We ran harmonic transition-state theory on r2SCAN+rVV10//rev-vdW-DF2 on Rh(acac)3* → Rh(acac)2* + acac* on B-precovered Rh(211) (11.2 B/nm²) (1.78 nm² cell, acac: acetylacetonate) (remark: the same calculation in rev-vdW-DF2 missed its lab check on clean surfaces' barriers; the surface itself rearranges; the energy of spin polarization is rev-vdW-DF2's; DFT didn't follow the whole path; the slab's lower magnetic state isn't used; may be too fast, as any rise to the separated fragments isn't counted) and found that its log10 of the forward rate constant in s⁻¹ (200 °C) is 0.3, its log10 of the forward rate constant in s⁻¹ (300 °C) is 2.6 and its log10 of the forward rate constant in s⁻¹ (400 °C) is 4.2.
When the reaction (CH3)3CNH2* → (CH3)3CNH* + H* on Mo(110) precovered with 1.1 PhMe per nm² (1.75 nm² cell) is calculated with harmonic transition-state theory on RPBE//rev-vdW-DF2 (remark: may be too fast, as any rise to the separated fragments isn't counted), the log10 of the forward rate constant in s⁻¹ (200 °C) is 5.1, the log10 of the forward rate constant in s⁻¹ (300 °C) is 6.5 and the log10 of the forward rate constant in s⁻¹ (400 °C) is 7.4.
We ran harmonic transition-state theory on RPBE//rev-vdW-DF2 on the reaction RuCp2* → Ru(cyclo[CCHCHCHCH])(Cp)* + H* on Ru(0001) precovered with 3.8 CO per nm² (surface cell area 1.59 nm²) (remark: may be too fast, as any rise to the separated fragments isn't counted; the reactant is unbound in this method, so this means little) and found that its log10 of the forward rate constant in s⁻¹ (200 °C) is 11.1, its log10 of the forward rate constant in s⁻¹ (300 °C) is 11.5 and its log10 of the forward rate constant in s⁻¹ (400 °C) is 11.7.
We ran harmonic transition-state theory on RPBE//rev-vdW-DF2 on IrCl(CO)₃* → IrCl(CO)₂* + CO* on Ir(111) precovered with 6.8 Cl atoms/nm² (surface cell area 1.03 nm²) (remark: the layer rearranges into a higher form than its reference, and a lower one may exist; may be too fast, as any rise to the separated fragments isn't counted; the reactant is unbound in this method, so this means little) and found that its log10 of the forward rate constant in s⁻¹ (200 °C) is 7.5, its log10 of the forward rate constant in s⁻¹ (300 °C) is 8.4 and its log10 of the forward rate constant in s⁻¹ (400 °C) is 9.0.